DFT results

## cubic CsPbBr3 [Pm-3m], -0.8% uniaxial strain along [111]
r²SCAN results
unit-cell parameter a: 5.940 Å
crystal density: 4.593 g/cc
average nearest-neighbor distance ⟨dNN⟩: 3.213 Å
min. Pb–1NN distance: 2.970 Å
longest Pb–X distance (X = first-shell neighbor): 2.970 Å
average transverse strain: 0.319 %
experiment: unstrained CsPbBr3 (cubic perovskite, Pm-3m): a = 5.874 Å; unstrained CsPbBr3 (orthorhombic, Pnma): density 4.87 g/cm³ (300 K)

## SnSi2CGe2 [Imm2, No. 44], +2.4% uniaxial strain along [010]
LDA results
unit-cell parameter a: 3.767 Å
b: 11.40 Å
lattice constant c: 5.264 Å
crystal density: 4.882 g/cc
average nearest-neighbor distance ⟨dNN⟩: 2.108 Å
min. C–1NN distance: 1.886 Å

## Co4YGe6 [I-42m, No. 121]
PBE results
unit-cell parameter a: 6.294 Å
lattice constant c: 8.589 Å

## GaAu4La2Sb [R-3m, No. 166]
PBEsol results
unit-cell parameter a: 5.030 Å
lattice constant c: 24.25 Å
crystal density: 11.79 g/cc
average nearest-neighbor distance ⟨dNN⟩: 2.903 Å
min. La–1NN distance: 2.953 Å
longest La–X distance (X = first-shell neighbor): 3.613 Å

## NiRu [R-3m, No. 166], +2% biaxial strain in the (0001) plane
r²SCAN results
unit-cell parameter a: 2.653 Å
lattice constant c: 12.35 Å
crystal density: 10.57 g/cc
average nearest-neighbor distance ⟨dNN⟩: 2.565 Å
min. Ru–1NN distance: 2.565 Å
longest Ru–X distance (X = first-shell neighbor): 2.653 Å

## Sn4SiGe5 [R3m]
r²SCAN results
unit-cell parameter a: 4.246 Å
lattice constant c: 52.54 Å
crystal density: 5.261 g/cc
average nearest-neighbor distance ⟨dNN⟩: 2.570 Å

## CoFe3Li4O8 [R-3m, No. 166], +0.5% uniaxial strain along [0001]
PBEsol results
unit-cell parameter a: 5.764 Å
lattice constant c: 14.47 Å
crystal density: 4.572 g/cc
average nearest-neighbor distance ⟨dNN⟩: 2.000 Å
min. Co–1NN distance: 1.936 Å
longest Co–X distance (X = first-shell neighbor): 1.936 Å

## W3NbS4Te4 [Pm], -1.2% biaxial strain in the (010) plane
r2SCAN+D3(BJ) results
unit-cell parameter a: 6.058 Å
b: 3.317 Å
lattice constant c: 13.20 Å
crystal density: 8.032 g/cc
average nearest-neighbor distance ⟨dNN⟩: 2.533 Å
min. Nb–1NN distance: 2.411 Å